Simulation summary

crystal  symmetry  functional  result
Ba3PtIn3Sn2  P-62m  r²SCAN  electrons per atom (filled shells, In 5p) 2.2; band centre from the Fermi level (filled shells, In 5p) -2.63 eV; electrons per atom (filled shells, Sn 5s) 1.6; band centre from the Fermi level (filled shells, Sn 5s) -6.77 eV; electrons per atom (filled shells, Sn 5p) 3.4; band centre from the Fermi level (filled shells, Sn 5p) -1.45 eV
C7H11CuI2N2  C2/m  r²SCAN+rVV10  electrons per atom (filled shells, C 2p) 2.6; band centre from the valence band top (filled shells, C 2p) -6.37 eV; electrons per atom (filled shells, I 5p) 5.5; band centre from the valence band top (filled shells, I 5p) -2.51 eV
LaMnGa3  I-4m2  r²SCAN  electrons per atom (filled shells, La 5d) 2.2; band centre from the Fermi level (filled shells, La 5d) -2.30 eV; electrons per atom (filled shells, La 4f) 0.2; band centre from the Fermi level (filled shells, La 4f) -1.59 eV; electrons per atom (filled shells, Mn 3d) 5.5; band centre from the Fermi level (filled shells, Mn 3d) -3.21 eV
Gd2Co2Al  Immm  r²SCAN  electrons per atom (filled shells, Gd 5d) 2.3; band centre from the Fermi level (filled shells, Gd 5d) -1.98 eV; electrons per atom (filled shells, Gd 4f) 7.0; band centre from the Fermi level (filled shells, Gd 4f) -4.95 eV; electrons per atom (filled shells, Co 3d) 7.9; band centre from the Fermi level (filled shells, Co 3d) -1.92 eV